Ca₂Al₂S₅ (P3̄m1, no. 164) | rev-vdW-DF2 | lowest optical phonon frequency at Γ (imaginary shown as negative) 54.24 cm⁻¹
K₂GeCl₆ (I4/m, no. 87) | PBEsol | lowest optical phonon frequency at Γ (imaginary shown as negative) 25.07 cm⁻¹